[r2SCAN] VB in P21/m: lattice constant a = 3.033 Å, cell length b = 2.960 Å, lattice constant c = 4.283 Å, D_calc = 5.703 g/cm³, average distance from each atom to its closest neighbor = 2.007 Å, mean separation ⟨d⟩ between vanadium and its 7 closest neighbors = 2.251 Å [measured: VB (Cmcm): density 5.62 g/cm³ (X-ray density)]
[HSE06] MgSc2Ir(110) surface in Fm-3m, d_slab = 7.0 Å (remark: doubtful: it includes the strain energy of another functional's geometry): surface energy per unit area = 1.4 J/m²
[PBEsol] Co3CuNi in Cm: volume per atom = 11 Å³ per atom
[r2SCAN] RuPdGa2 in Fm-3m, Fe_{Ru}, 1 out of 8: density of electronic states g(E) within roughly 0.4 eV on either side of the Fermi level = 0.399 states/eV per atom, electron spin polarization in an energy window around EF = 0.81 %, M_tot per cell = 1.386 μB, maximum site-projected spin moment = 2.124 μB